DFT results

Formula  Case  Functional  Remark  Result
α-quartz silica  substitutional sulfur on the oxygen site adjacent to substitutional tin on the silicon site (S_O–Sn_Si), net spin 1 μB at charge +3 and 0 μB at charge +2, in a metastable form at charge +2  HSE06  it has rearranged away from the named sites; one charge is never the lowest (negative U); an unsure charge correction; such values missed their lab check  relaxation energy (charge +3, from the geometry of charge +2) 1.53 eV; Huang Rhys factor (charge +3, from the geometry of charge +2) 57; effective phonon energy (charge +3, along the +3/+2 configuration coordinate) 22 meV; relaxation energy (charge +2, from the geometry of charge +3) 1.49 eV; Huang Rhys factor (charge +2, from the geometry of charge +3) 57; effective phonon energy (charge +2, along the +3/+2 configuration coordinate) 21 meV
Cl-terminated Si(100)-(2×1) (one Cl per dimer atom)  Al atom (in C6H18AlN3; bonded to 3 N, and to Cl of the surface) of reacted Al(NMe2)3 (turned into C6H18AlClN3 (with Cl from the slab, on Si)), coverage 0.85 per nm²  r2SCAN ΔSCF on r2SCAN+rVV10 geometries  its lab check passed, but had no case like this; its calibration, in a metal, may not carry over; other products may be lower  core-level Al 2p3/2 binding energy (from the vacuum level of the adsorbate-free surface, calibrated to one measured line) 78.17 eV